Calculated properties

The (100) surface of La3Pd2Si2N3 in I4/mmm (3.9 Å film) was studied in DFT-r2SCAN, where its DOS within ~0.2 eV of EF equals 0.390 states/eV per atom.
Within DFT-HSE06, a (001)-cut slab of ZrIr₂Si (~10 Å thick, indexed on the ordered crystal's axes) is found to have a DOS within ~0.2 eV of EF of 0.458 states/eV per atom.
Within MS1, the (110) surface of TiV4Pt5 in P4/mmm (7.6 Å film) is found to have a DOS within ~0.2 eV of EF of 1.124 states/eV per atom.
Within r²SCAN-L, orthorhombic Ti₂Ru in Cmcm is found to have a DOS within ~0.2 eV of EF of 0.786 states/eV per atom.
the orthorhombic YPd₆Zn₅(010) surface in Cmmm (18.5 Å thick) was studied in DFT-HSE06, where its DOS within ~0.2 eV of EF equals 0.326 states/eV per atom.
Within LDA (VWN), the (100) surface of Co3Ni8 in C2/m (11.3 Å film) is found to have a DOS within ~0.2 eV of EF of 1.366 states/eV per atom, a spin polarization ratio near the Fermi energy of -70.83 % and a maximum site-projected spin moment of 1.812 μB.
Within DFT-PBEsol, a (001)-cut slab of HfNb₂Ge (≈8-Å-thick layer with the outermost Nb substituted by Zr, indices in the ordered crystal's lattice basis) is found to have a DOS within ~0.2 eV of EF of 1.002 states/eV per atom.
the orthorhombic Cs₂PdAuO₄(010) surface in Amm2 (13.0 Å thick) was studied in DFT-r2SCAN, where its DOS within ~0.2 eV of EF equals 0.726 states/eV per atom.
Within WC, Ca2Cu3O5 in Cmmm is found to have a DOS within ~0.2 eV of EF of 0.302 states/eV per atom.
hexagonal CaCuSb in P6₃/mmc was studied in GAM, where its DOS within ~0.2 eV of EF equals 0.099 states/eV per atom.
Within DFT-r2SCAN, the hexagonal Ca₃Mg₄(0001) surface in P6₃/m (5.4 Å thick) (remark: doubtful) is found to have a DOS within ~0.2 eV of EF of 1.240 states/eV per atom.
Within DFT-PBEsol, the (100) surface of LaRhAsO in P4/nmm (6.1 Å film) is found to have a DOS within ~0.2 eV of EF of 0.488 states/eV per atom.
the monoclinic Ru₂Si(100) surface in C2/m (14.6 Å thick) was studied in DFT-PBEsol, where its DOS within ~0.2 eV of EF equals 0.785 states/eV per atom.
the tetragonal HfZrTa₂Si₂(100) surface in I4mm (5.7 Å thick) was studied in rev-vdW-DF2, where its DOS within ~0.2 eV of EF equals 1.147 states/eV per atom.
The (0001) surface of Rh2In3 in P-3m1 (16.4 Å film) was studied in DFT (LDA), where its DOS within ~0.2 eV of EF equals 0.519 states/eV per atom.
the monoclinic AgCu₉(010) surface in C2/m (3.6 Å thick) was studied in DFT-HSE06, where its DOS within ~0.2 eV of EF equals 0.281 states/eV per atom.
Within DFT-HSE06, cubic Mn (elemental manganese) in Pm3̄n is found to have a DOS within ~0.2 eV of EF of 1.191 states/eV per atom.
Within DFT-HSE06, the monoclinic Sc₃In₂Te₆(110) surface in C2/m (17.8 Å thick) is found to have a DOS within ~0.2 eV of EF of 0.195 states/eV per atom.
The (110) surface of Y5PdCu4 in P4/mmm (4.9 Å film) was studied in DFT-PBEsol (remark: doubtful), where its DOS within ~0.2 eV of EF equals 1.070 states/eV per atom.
Within DFT-r2SCAN, a nanosheet of rhombohedral Bi₃S₄ in R3̄m (thickness of 2 layers) is found to have a DOS within ~0.2 eV of EF of 0.318 states/eV per atom.
Within DFT-PBEsol, the (101) surface of V2MoAu in P4/nmm (9.0 Å film) is found to have a DOS within ~0.2 eV of EF of 1.107 states/eV per atom.
the tetragonal SrAg₂Zn₂(100) surface in P4/nmm (4.5 Å thick) was studied in HISS (remark: doubtful), where its DOS within ~0.2 eV of EF equals 0.387 states/eV per atom.
the tetragonal W₄Mo₅(110) surface in I4/mmm (13.3 Å thick) was studied in DFT (LDA), where its DOS within ~0.2 eV of EF equals 0.698 states/eV per atom.
Within HISS+SOC, the tetragonal Nb₂Co(101) surface in I4/mcm (9.6 Å thick) is found to have a DOS within ~0.2 eV of EF of 0.691 states/eV per atom.